r2SCAN run on HZO (HfZrO₄) (space group Pc), pair made of a substitutional fluorine impurity at the oxygen site and a zirconium monovacancy (F_O–V_Zr), polar orthorhombic phase, Hf and Zr in alternate (001) planes, charge -3, on the O site with 2 Zr at 2.04 to 2.16 Å and 1 Hf at 2.13 Å, atom: Hf with 6 O at 2.02 to 2.26 Å and 1 F at 2.11 Å, 2.1 Å from the defect finished: Hf Bader charge q (ground state) = 2.66 e, Δq_Bader(Hf) relative to the pristine bulk = 0.00 e
r2SCAN+rVV10 run on one hafnium atom on an unsupported, defect-free monolayer of 1T-TiS₂, at the relaxed adatom position finished: q_Bader(Hf) = 1.78 e, nearest-neighbor Hf–S distance = 2.31 angstrom, nearest-neighbor Hf–Ti distance = 3.33 angstrom
r2SCAN+rVV10 run on one Hf atom on a free-standing InSe monolayer missing one Se atom from its upper face, binding site reached from above the sheet (remark: the atom pulls one of the sheet's from its place) finished: q_Bader(Hf) = 1.34 e, Hf magnetic moment (Hirshfeld) = 0.00 μ_B, net spin moment = 0 μ_B, nearest-neighbor Hf–Se distance = 2.65 angstrom, nearest-neighbor Hf–In distance = 2.82 angstrom
r2SCAN on r2SCAN+rVV10 geometries run on clean m-HfO₂(1̄11), surface Hf atom (bonded to 6 O, and to F of the adsorbate; 0.9 Å below the adsorbate-free surface's top heavy atom; one of 2 alike) beside reacted hexafluorobutadiene (split into C4F5 (on Hf and O) and F (on Hf)), adsorbed at an areal density of 0.76/nm² (remark: other products may be lower) finished: ground-state q_Bader(Hf) = 2.70 e, atoms-in-molecules (AIM) charge on Hf with the core vacancy present and its charge counted = 2.86 e, range of initial-state Hf 4f7/2 core-level shifts among like atoms (max − min) = 0.35 eV
r2SCAN on r2SCAN+rVV10 geometries run on bare (0001)-oriented ruthenium surface, Hf atom (bonded to 12 C) of intact adsorbed HfCp2Me2, adsorbed at an areal density of 0.99/nm² (remark: at best metastable, as a reacted form is lower) finished: ground-state q_Bader(Hf) = 2.13 e
r2SCAN run on amorphous HfO2 between Pt(111) electrodes, Hf atom (bonded to 4 O at 1.94 to 2.14 Å and 1 Pt at 2.63 Å; 2.3 Å into the amorphous HfO2 from the electrode's outer plane) in a stack (remark: one small model of the interface; the stack has a lower, rebuilt form) finished: q_Bader(Hf) in the ground state = 2.53 e, electron gain on the core-hole atom in bands within about 1 eV of the Fermi level = 0.09
r2SCAN on r2SCAN+rVV10 geometries run on bare α-Al2O3(0001), Hf atom (bonded to 4 N, and to 3 O of the surface) of intact adsorbed Hf(NEtMe)4, coverage 0.73 per nm² finished: ground-state q_Bader(Hf) = 2.51 e, atoms-in-molecules (AIM) charge on Hf with the core vacancy present and its charge counted = 2.47 e, change in adsorbate Bader electron population from the ground state to the core-hole state (overestimates electron transfer) = 0.29
r2SCAN on r2SCAN+rVV10 geometries run on OH-terminated α-cristobalite SiO₂(101) bearing 4.9 single Si–OH groups per square nanometer, Hf atom (in C12H30HfN3; bonded to 3 N, and to 2 O of the surface) of the adsorbed product of the step O-H* + Hf(NEt2)4 → O-Hf(NEt2)3* + HNEt2, adsorbed at an areal density of 0.61/nm² (remark: the product may have lower forms) finished: ground-state q_Bader(Hf) = 2.43 e, atoms-in-molecules (AIM) charge on Hf with the core vacancy present and its charge counted = 2.46 e, change in adsorbate Bader electron population from the ground state to the core-hole state (overestimates electron transfer) = 0.20
r2SCAN on r2SCAN+rVV10 geometries run on Mo(110), with half a layer of O in threefold hollows (2×1), Hf atom (in Cl3Hf; bonded to 3 Cl, and to 2 O of the surface) of reacted HfCl4 (split into Cl3Hf (on Mo and O) and Cl (on Mo)), coverage 0.89 per nm² (remark: other products may be lower) finished: ground-state q_Bader(Hf) = 2.35 e, atoms-in-molecules (AIM) charge on Hf with the core vacancy present and its charge counted = 2.18 e, change in adsorbate Bader electron population from the ground state to the core-hole state (overestimates electron transfer) = 1.00
r2SCAN on r2SCAN+rVV10 geometries run on bare, unpassivated (110) NiAl, Hf atom (bonded to 3 N and 5 C) of intact adsorbed HfCp(NMe2)3, adsorbed at an areal density of 1.08/nm² (remark: the hole is probably overscreened in this small cell; a charge-transfer final state, so the main line may lie higher) finished: atoms-in-molecules (AIM) charge on Hf with the core vacancy present and its charge counted = 2.10 e, change in adsorbate Bader electron population from the ground state to the core-hole state (overestimates electron transfer) = 0.73
r2SCAN run on monoclinic HfO2(010) between TiN(001) electrodes with 3.7 more O per nm², Hf atom (bonded to 5 O at 1.99 to 2.19 Å and 1 F at 2.02 Å; bonded to the added F; 3.6 Å into the monoclinic HfO2(010) from the electrode's outer plane) at interstitial F (2.6 Å into the monoclinic HfO2(010) from the electrode's outer plane) in a stack (remark: one small model of the interface; includes a wider rearrangement of the stack) finished: q_Bader(Hf) in the ground state = 2.68 e, electron gain on the core-hole atom in bands within about 1 eV of the Fermi level = 0.24
r2SCAN on r2SCAN+rVV10 geometries run on bare, unpassivated (110) InP, Hf atom (in Cl3Hf; bonded to 3 Cl, and to P of the surface) of the adsorbed product of the step HfCl4 → HfCl3* + Cl*, adsorbed at an areal density of 0.68/nm² (remark: the product may have lower forms) finished: ground-state q_Bader(Hf) = 2.17 e